{"compound": "K2CuTaSe4", "space_group": "Fddd", "method": "r2SCAN+rVV10", "abs(C_Q) for Cu [MHz]": 7.10, "highest Cu NQR frequency [MHz]": 3.70, "EFG tensor eigenvalue V_zz for Ta [×10²¹ V/m²]": -9.20, "quadrupole asymmetry parameter for tantalum": 0.86, "abs(C_Q) for Ta [MHz]": 706, "highest Ta NQR frequency [MHz]": 139}